Simulation summary

hexagonal La2Ni8AlGa (P-6m2) / PBE / density of electronic states g(E) within roughly 0.4 eV on either side of the Fermi level 0.672 states/eV per atom
monoclinic MoCr3O8 (Pm) / RPBE / density of electronic states g(E) within roughly 0.4 eV on either side of the Fermi level 0.350 states/eV per atom / spin polarization near the Fermi level 67.97 % / maximum local spin moment 2.507 μ_B